{"compound": "Cs3IrF6", "space_group": "C2/m", "system": "(010) surface, 9.6 Å film", "method": "DFT (PBEsol)", "ionization potential (IP) [eV]": 3.58}
{"compound": "K2RuCl4Br2", "space_group": "I4/mmm, no. 139", "system": "(101) surface, d_slab = 11.4 Å", "method": "r2SCAN+D3(BJ)-ATM", "ionization potential (IP) [eV]": 5.81}
{"compound": "ordered In0.8Ga0.2P", "space_group": "I-4, no. 82", "system": "(100) surface, d_slab = 9.1 Å", "method": "r2SCAN+D3(BJ)-ATM", "ionization potential (IP) [eV]": 4.70}
{"compound": "InMnF3", "space_group": "Ama2, no. 40", "system": "(100) surface, d_slab = 6.1 Å", "method": "DFT (r2SCAN)", "remark": "not the ground state", "ionization potential (IP) [eV]": 5.27}
{"compound": "HfTe", "system": "slab model of the (11-20) surface, thickness: approx. 7 Å", "method": "rev-vdW-DF2", "ionization potential (IP) [eV]": 3.81}
{"compound": "ordered In0.8Al0.2N", "space_group": "Cm, no. 8", "system": "(010) surface, d_slab = 5.1 Å", "method": "DFT (r2SCAN)", "ionization potential (IP) [eV]": 5.15}
{"compound": "CuGeNO", "space_group": "Pmc21, no. 26", "system": "(010) surface, d_slab = 13.5 Å", "method": "hybrid DFT (HSE06)", "ionization potential (IP) [eV]": 6.42}
{"compound": "wurtsalt ZnZrN2", "system": "(11-20) surface, d_slab = 8.2 Å", "method": "DFT (LDA)", "ionization potential (IP) [eV]": 4.74}